First-principles data

With r2SCAN, we obtain for potassium at the Σ9 (221)[11̄0] symmetric tilt grain boundary in fcc gold (one solute per 0.77 nm² of boundary area) (remark: this method missed its lab check) a minimum segregation energy over all sites, relative to a substitutional site in bulk Au (negative if bound) of -1.01 eV.